a-InGaZnO4 model prepared by cooling at 270 K/ps, Ga atom (bonded to 4 O at 1.83 to 1.87 Å), defect-free quenched configuration #3
functional: r²SCAN with semicore states
remark: such values missed their lab check; a learned potential made the glass; the sign means little, as η is near 1
⁷¹Ga quadrupolar coupling constant C_Q: -17.1 MHz